DFT results

gas-phase abstraction from MoCl₄ by atomic hydrogen to form MoCl₃ and HCl by transition-state theory with Eckart tunneling on PW6B95-D3(BJ)//ωB97X-D3(BJ) (remark: not checked against measurements; overstated, as the saddle lies below the reactants) → log10 k at 100 °C (high-pressure limit, k in cm³ molecule⁻¹ s⁻¹) -9.7, log10 k at 200 °C (high-pressure limit, k in cm³ molecule⁻¹ s⁻¹) -9.9, log10 k at 300 °C (high-pressure limit, k in cm³ molecule⁻¹ s⁻¹) -10.0, log10 k at 400 °C (high-pressure limit, k in cm³ molecule⁻¹ s⁻¹) -10.0
amorphous HfO2 with 6.7 F per nm², C atom (in C2H3O2; bonded to 2 O and C) of reacted acetic acid (split into C2H3O2 (on Hf) and H (on O)), coverage 0.84 per nm² by HSE06 ΔSCF on r2SCAN+rVV10 geometries (remark: not checked against measurements; one small patch, and a learned potential made the glass; the surface is metastable, as it has a lower form; other products may be lower; less sure, as electrons probably drifted into a level that the hole pulls down) → ΔEB(C 1s) relative to C coordinated by 2 O and one C in AcOH gas -0.44 eV
free-standing brookite TiO₂(100) slab with 6 cation layers, Miller indices referred to a 9.2 × 5.4 × 5.1 Å cell, under -2% biaxial strain, clean surfaces by one-shot HSE06 on r2SCAN+rVV10 orbitals and geometries (remark: not checked against measurements; one-shot gaps come out too wide in this compound; the k-mesh can miss a band edge) → bulk-referenced electron affinity (average of the two surfaces) 4.33 eV
isolated slab with 8 metal-atom layers built from bulk ferroelectric Pca21 ZrO₂ in the (101) orientation, polar axis ∥ c, double-sided H₂O adsorption at 2 per 37 Å² per face by r2SCAN+rVV10 (remark: not checked against measurements; it may have no barrier to the lower form; sensitive to the arrangement of H; only metastable; the k-mesh can miss a band edge) → ionization energy (IE) of the surface toward which the polarization points 4.06 eV, IP (P⁻ surface) 6.01 eV, depth of the conduction band minimum below the vacuum level of the positive polar face 1.08 eV, electron affinity of the negative polar surface 3.03 eV, calculated Eg (counting any surface states) 2.98 eV
α-quartz SiO2(0001) with 9.7 geminal silanols per nm², band of the Si-O stretch of OH bonded to Si (the higher in wavenumber of 2 such; one mode per cell), in-plane cell area of 1.4 nm² by PBEsol (remark: not checked against measurements; rough, from few k-points) → IR band intensity per simulation cell (sum over both field directions parallel to the surface) 2600 km/mol
gaseous Co(OH), name: hydroxocobalt by CCSD(T)//ωB97X-D3(BJ) (remark: not checked against measurements) → adiabatic ionisation energy 7.94 eV, E(neutral) − E(anion) with both at the neutral equilibrium geometry 1.24 eV, electron affinity (adiabatic) 1.27 eV, VDE of the anion 1.39 eV
polar orthorhombic HfO₂ (space group 29) with cation-site Mn at 3.12% and compensating O vacancies on 1.56% of the O sublattice, fully relaxed (zero stress), one Hf₃₁MnO₆₃ SQS realization, single ferroelectric domain, Voigt axes 1 ∥ long lattice vector and 3 ∥ P counted from fluorite by PBEsol (remark: not checked against measurements) → piezoelectric stress coefficient e33 -1.22 C/m², piezoelectric stress coefficient e31 -1.45 C/m², piezoelectric stress coefficient e32 -1.38 C/m², piezoelectric stress coefficient e15 -0.21 C/m², piezoelectric stress coefficient e24 0.64 C/m²
nitrogen incorporated in place of oxygen in an amorphous Ga-Zn-O network (Ga-to-Zn ratio of 5 to 1), total charge 0, r(N–Ga) = 1.89 Å, 1.95 Å, 1.98 Å by r²SCAN (remark: a learned potential made the glass) → Bader charge q_Bader of that N -1.18 e
amorphous In-Zn oxide (In:Zn = 1:1), O atom (bonded to 3 In at 2.04 to 2.12 Å), defect-free, quenched sample 1 by LAK on r2SCAN geometries (remark: such values missed their lab check; a learned potential made the glass) → ¹⁷O quadrupolar coupling constant C_Q 3.77 MHz
gas-phase reaction MoF3 → MoF2 + F by a collision-limit estimate on CCSD(T)//PBE0-D3(BJ) with Lindemann falloff (remark: not checked against measurements) → log10 of the upper limit to the rate constant in s⁻¹ at 300 °C in 100 Pa of N₂ -33.4
amorphous In2O3, In atom (bonded to 5 O; to 6 O without the defect; 2.37 Å from the defect) at an O vacancy (charge 0; the missing O was bonded to 4 In; nearest metals In at 1.6 Å, In at 1.8 Å, In at 2.4 Å, In at 2.5 Å and In at 3.7 Å) by HSE06 on r2SCAN geometries (remark: such values missed their lab check, which had only other elements; a learned potential made the glass) → ¹¹⁵In NQCC (C_Q) 258 MHz
amorphous In-Zn oxide (In:Zn = 1:3), O atom (bonded to 2 In and 2 Zn; 3.14 Å from the defect) at interstitial H (charge +1; as a hydroxyl; nearest metals Zn at 2.5 Å, Zn at 2.5 Å, Zn at 2.6 Å, Zn at 2.6 Å and Zn at 2.6 Å) by LAK on r2SCAN geometries (remark: such values missed their lab check; a learned potential made the glass; includes a lasting rearrangement of the glass) → ¹⁷O quadrupolar coupling constant C_Q 1.58 MHz
polar orthorhombic (Pca21) ZrO₂ with Ge on 6.25% of the cation sites, (111) film, εxx = εyy = -2%, single SQS cell (Zr₃₀Ge₂O₆₄) by r2SCAN+rVV10 → effective coordination number of Ge 5.4, mean bond length at Ge sites 1.894 Å, effective coordination number of Zr 6.5, mean bond length at Zr sites 2.122 Å, effective coordination number of O 3.2, mean bond length at O sites 2.102 Å
dissociative ionization of gaseous SiH₃OO into SiH₃O + O⁺ + 2 e⁻ by electron impact, parent molecule: silylperoxyl radical by PBE0-D3(BJ)//ωB97X-D3(BJ) (remark: not checked against measurements) → minimum energy thermochemically required for the reaction at 0 K 16.49 eV
the gas-phase dissociative ionization e⁻ + Cu(NH3) → Cu + NH3⁺ + 2 e⁻ by CCSD(T)//ωB97X-D3(BJ) (remark: not checked against measurements) → minimum energy thermochemically required for the reaction at 0 K 10.72 eV
single Ru adatom on free-standing monolayer h-BN with one B monovacancy under 6% biaxial tensile strain by r2SCAN+rVV10 (remark: not checked against measurements; leaving the opening costs more) → out-of-plane migration barrier through the layer from the landing site 0.63 eV
the gas-phase reaction Sn(tBu)(NMe2)3 → SnH(NMe2)3 + Me2C=CH2 by transition-state theory on CCSD(T)//PBE0-D3(BJ) (remark: not checked against measurements) → common logarithm of the unimolecular rate coefficient in the high-pressure limit (s⁻¹), 200 °C -21.0, common logarithm of the unimolecular rate coefficient in the high-pressure limit (s⁻¹), 300 °C -15.0, common logarithm of the unimolecular rate coefficient in the high-pressure limit (s⁻¹), 400 °C -10.7
HCOOH* dissociation to CHOH* + O* on F/Ir(111) with 11.6 F atoms/nm², in-plane cell area 1.03 nm² by optB88-vdW//rev-vdW-DF2 (remark: the same calculation in rev-vdW-DF2 missed its lab check on clean surfaces' barriers; any barrier to entering the layer is left out) → transition-state level on the energy profile, with the gas-phase reactant as zero 0.05 eV
Si₃Ge (P-4m2) containing 1.5×10²¹ C atoms/cm³ in place of 12.5% of the Ge atoms, ordered alloy, periodic dopants in charge state q = 0, undoped lattice parameters from r2SCAN, w/o SOC by HSE06 on r2SCAN geometries (remark: not checked against measurements) → conduction band velocity renormalization v/v_undoped at the nominal Fermi level for one electron per dopant (corrected for Brillouin-zone folding) 0.95, spectral weight of the unfolded conduction band at the level corresponding to one electron per dopant 89 %, C character of the CB (at EF for 1 e⁻ per dopant) 3.6 %, projected weight of the undoped conduction band on the atom to be replaced, at the level one electron per dopant would reach 4.5 %
isolated neutral Li–Ca atom pair, zero of energy at infinitely separated atoms, lowest electronic state obtained by scalar-relativistic PBE0 (remark: not checked against measurements) → interatomic potential at 0.3 Å 671.9 eV, interatomic potential at 0.35 Å 470.6 eV, interatomic potential at 0.4 Å 338.2 eV, interatomic potential at 0.45 Å 249.8 eV, interatomic potential at 0.5 Å 189.7 eV, interatomic potential at 0.6 Å 118.5 eV
polar orthorhombic (Pca21) ZrO₂ with Ti on 6.25% of the cation sites, (001) thin film, in-plane biaxial strain -3%, one Zr₃₀Ti₂O₆₄ quasirandom supercell, homogeneous ferroelectric switching along the polar/spacer layer-exchange path by HSE06 on r2SCAN+rVV10 geometries (remark: not checked against measurements) → ferroelectric switching barrier 45.4 meV per formula unit
an adatom of Y on free-standing monolayer 1T-SnS2 by dielectric-dependent range-separated hybrid r2SCAN (remark: a further charge may be stable) → stable defect charge q (EF = midgap) 1 e, upper limit of the stable charge-state range 2 e, minimum stable defect charge q_min -1 e
cleavage of the Ge–Si bond by aqueous F⁻ in the Ge(SiH₃)(OH)₂-SiH₃ cluster model of SiGe, 1 further explicit water, etchant at 1 mol/L, associative path by ωB97M-V/C-PCM//B3LYP-D4 (remark: this method missed its lab check; the change with temperature is unreliable; with so few waters the separated reactants lie too high, so the etchant seems too reactive; ωB97M-V's barriers for Ge and SiGe are far above those from measured etch rates) → log10 of the pseudo-first-order Eyring rate constant per bond in s⁻¹ at 80 °C and 1 mol/L etchant 0.0
Zn at the Σ11 (113)[1-10] symmetric tilt grain boundary in fcc Cu, one solute atom per 0.85 nm² by r²SCAN (remark: not checked against measurements) → free-surface segregation energy, ΔE_seg^FS, relative to substitutional solute in bulk Cu, for the lowest-energy site on either fracture surface (negative = segregation favored) -0.32 eV